DFT-r2SCAN predicts that Hf5Zn3 [P4/mmm] has a shear modulus G of 58.8 GPa, an elastic modulus (E) of 152 GPa, a Poisson's coefficient ν of 0.29, a ρ_calc of 11.9 g/cc, a bulk modulus (K) of 120 GPa and a universal anisotropy index (5G_V/GR + KV/KR − 6) of 1.7.
DFT-r2SCAN predicts that Pu3As2O2 [C2/m] has a net magnetization of 2.0 μB/atom.
DFT-HSE06 gives cubic Fr2RbAlCl6 [Fm-3m] a computed Eg (direct) of 6.06 eV, a computed electronic band gap Eg with SOC included of 6.03 eV and a computed minimum direct band gap with spin-orbit coupling of 6.03 eV.
DFT-r2SCAN gives orthorhombic Li2Nb(PO4)2 [Pnnm] a me* of 3.90 m_e.
DFT-r2SCAN gives Zr2Pd3Cu2 [C2/m] an electric field gradient (EFG) Vzz at zirconium nuclei of 2.51 ×10²¹ V/m², an EFG asymmetry parameter η at the Zr site of 0.61, a size of the Zr NMR quadrupolar coupling CQ of 10.7 MHz, a highest nuclear quadrupole resonance frequency of zirconium of 3.02 MHz, an electric field gradient (EFG) Vzz at copper nuclei of 1.44 ×10²¹ V/m² and an EFG asymmetry parameter η at the Cu site of 0.97.
r2SCAN+U predicts that monoclinic ZnMnP2O7 [P21/c] has an E above hull of 0.0 meV per atom and a ρ_calc of 3.90 g/cc.
r2SCAN+rVV10 predicts that Rb4SnSiS6 [Cm] has a mean Bader effective charge QB of Rb of 0.83 e, a mean Bader effective charge QB of Sn of 1.55 e, a mean Bader effective charge QB of Si of 2.66 e and a mean Bader effective charge QB of S of -1.26 e.
DFT-r2SCAN gives Dy8Rh5C12 [C2/m] (remark: 4f levels left out) a computed energy band gap of 0.0 eV.
DFT-r2SCAN predicts that monoclinic Sr2CeTcO6 [P21/c] has a per-atom electron population of the occupied Ce(5d) states of 1.5, a normalized first moment of the occupied Ce 5d projected density of states about the VBM of -4.17 eV, a per-atom electron population of the occupied Ce(4f) states of 1.0, a normalized first moment of the occupied Ce 4f projected density of states about the VBM of -2.54 eV, a per-atom electron population of the occupied Tc(4d) states of 4.7 and a normalized first moment of the occupied Tc 4d projected density of states about the VBM of -3.48 eV.
DFT-r2SCAN gives Cu5Ga [P-62m] a C_abs/V of a small sphere in water (400–700 nm) of 24 μm²/μm³ and a C_abs/V of a small sphere in water (700–1350 nm) of 2.1 μm²/μm³.
DFT-HSE06 predicts that orthorhombic KSc2F7 [Cmmm] has a computed Eg (direct) of 8.39 eV and a computed electronic band gap Eg with SOC included of 8.34 eV.
DFT-HSE06 predicts that triclinic C5H9NO6P2S [P-1] has a computed Eg (direct) of 4.89 eV and a computed electronic band gap Eg with SOC included of 4.83 eV.
DFT-r2SCAN gives orthorhombic Ba2Ag5Zn5 [Pmmm] a minimum Ag–Zn interatomic distance of 2.74 Å, a closest Ag–Ag contact distance of 2.90 Å and a minimum Ba–Ag interatomic distance of 3.27 Å.
DFT-r2SCAN gives rhombohedral alumina [R3m] a basal-plane hole effective mass of 1.7 m_e and an effective hole mass along the crystallographic c axis of 0.46 m_e.
r2SCAN+rVV10 gives triclinic C19H17NO2 [P-1] a conduction-band density-of-states effective mass of 4.8 m_e, a conduction band effective density of states Nc at 300 K of 2.7e+20 cm⁻³, a ΔE to next CB of 0.02 eV, a mh of 4.5 m_e, a valence-band density-of-states effective mass of 6.2 m_e and a valence-band effective DOS at 300 K of 3.9e+20 cm⁻³.
r2SCAN+rVV10 predicts that monoclinic RbTlZn2Br6 [C2/c] has a mean Bader effective charge QB of Rb of 0.87 e, a mean Bader effective charge QB of Tl of 0.72 e, a mean Bader effective charge QB of Zn of 0.99 e and a mean Bader effective charge QB of Br of -0.60 e.
DFT-r2SCAN gives monoclinic RhAu3Sn6 [P21/c] a minimum Rh–Sn interatomic distance of 2.65 Å and a minimum Au–Sn interatomic distance of 2.75 Å.
DFT-HSE06 predicts that monoclinic YZnInTe3 [P21/m] has a computed energy band gap of 1.1 eV.
r2SCAN+rVV10 predicts that monoclinic Tl2TcCl4F2 [C2/m] has a hole effective mass along the b axis of 3.1 m_e, a hole effective mass at 22° from [10−1] of 5.6 m_e and a hole effective mass at 15° from [101] of 11 m_e.
DFT-HSE06 predicts that Cs2Cd2Se2S [C2/m] has a computed energy band gap of 2.4 eV.
r2SCAN with spin–orbit coupling gives garnet-type Ca3Rh2Ge3O12 a valence-band spin splitting of 0.00 meV, a spin-splitting parameter α of the valence band of 0.00 eV Å, a spin-orbit-induced spin splitting in the conduction band of 0.00 meV and a coefficient α of the linear-in-k spin splitting in the conduction band of 0.00 eV Å.
DFT-r2SCAN predicts that orthorhombic Ba5SrIn6 [Immm] has a bulk modulus K of 24 GPa.
r2SCAN+rVV10 gives KLi2AcI6 [R3] an E above hull of 58 meV per atom, an atomisation energy per atom of 3.24 eV/atom, a ρ_calc of 4.47 g/cc and a ΔEf with SOC of -1.549 eV/atom.
DFT-r2SCAN predicts that V3C [Cmcm] has a mean imaginary dielectric constant ε₂ due to interband transitions at wavelengths of 800 to 2500 nm of 40.